| formula | case | theory | remark | log10 k_ads→TS (s⁻¹) at 25 °C, adsorbed state as reactant | log10 k_ads→TS (s⁻¹) at 250 °C, adsorbed state as reactant | log10 k_ads→TS (s⁻¹) at 600 °C, adsorbed state as reactant |
|---|---|---|---|---|---|---|
| Si(111) with one H bonded to every outermost Si atom | etch step (*Si)3SiH + HF(g) + HF(g) → (*Si)3SiF + HF(g) + H2(g) (HF replacing H, with a second HF as the proton's relay), in-plane supercell area: 1.15 nm2 | transition-state theory on HSE06-D3(BJ)//r²SCAN+rVV10 | r2SCAN+rVV10 missed its lab check on barriers | -11.8 | -2.0 | 3.1 |